| Crystal | Case | Method | Remark | Result |
|---|---|---|---|---|
| gaseous WO(NH2)3F | - | ωB97X-D3(BJ) | - | dipole moment 0.17 D |
| gaseous SiH2ClOCH2CH3 | - | ωB97X-D3(BJ) | - | dipole moment 1.73 D |
| gaseous SiH3OOH | - | ωB97X-D3(BJ) | - | dipole moment 1.45 D |
| gaseous IrH(CH2CHCH2)(SiH3)(CO)2 | - | ωB97X-D3(BJ) | - | dipole moment 3.40 D |
| gaseous MoO2(SiHCl2)I | - | ωB97X-D3(BJ) | a species has a lower, rearranged form | dipole moment 1.06 D |
| gaseous NbH(CO)4 | - | ωB97X-D3(BJ) | - | dipole moment 4.78 D |
| gaseous WO(PH2)Cl3 | - | ωB97X-D3(BJ) | - | dipole moment 0.60 D |
| gaseous Zr(CH3)2Cl2 | - | ωB97X-D3(BJ) | - | dipole moment 1.82 D |
| gaseous Mg(C7H19Si2)2(C4H10O) (C7H19Si2 has SMILES C[Si](C)(C)[CH-][Si](C)(C)C, C4H10O has SMILES CCOCC) | from the crystal with space group C2221, 2 formula units per primitive cell | rev-vdW-DF2 | - | dipole moment 6.33 D; mean Mg-O bond length 2.088 Å; mean Mg-C bond length 2.140 Å |
| gaseous Cr(C6H6)(CO)2 | name: (benzene)dicarbonylchromium | ωB97M-V without VV10//ωB97X-D3(BJ) | a ground state's spin is unsure | dipole moment 3.11 D |